{"compound": "180° DW on (110) in o-Hf0.75Zr0.25O2 (Pca21)", "system": "a twin that exchanges a and b, by the operation (b,-a,-c), cations ordered with one Zr in each 12-atom cell", "method": "r²SCAN+rVV10", "mean bond length of Hf (inside a domain) [Å]": 2.144, "mean bond length of Zr (inside a domain) [Å]": 2.159, "mean bond length of Hf (at the wall) [Å]": 2.159, "mean bond length of Zr (at the wall) [Å]": 2.237, "mean bond length of Hf (at the moving wall's transition state) [Å]": 2.174, "mean bond length of Zr (at the moving wall's transition state) [Å]": 2.232}
{"compound": "180° DW on (010) in o-Hf0.806Ce0.194O2 (Pca21)", "system": "tetragonal distortion pattern preserved across the wall, polar layers aligned, single random configuration of 216 sites", "method": "r²SCAN+rVV10", "mean bond length of Hf (inside a domain) [Å]": 2.154, "mean bond length of Ce (inside a domain) [Å]": 2.290, "mean bond length of Hf (at the wall) [Å]": 2.154, "mean bond length of Ce (at the wall) [Å]": 2.318}